Formula & System & Functional & Remark & Mean length of the bonds involved in the stretch [Å] & Bond-parallel Cartesian force constant k_∥ between the two bonded atoms [eV/Å²] & Contribution of the assigned motion to the band [%] \\
\hline
amorphous SiO2 surface with 4.1 OH groups per nm² & band of the Si-O stretch of OH bonded to Si (mixed with the bend of OH bonded to Si; the higher in wavenumber of 2 such; one mode per cell) at the reacting site before the step O-H* + O-Ru(C5H5)* → (O)2Ru* + CpH (earlier: RuCp2 binds at O-H and loses Cp as CpH), 1.5 nm² per periodic cell & r2SCAN+rVV10 & one small patch, and a learned potential made the glass & 1.595 & 31.5 & 48 \\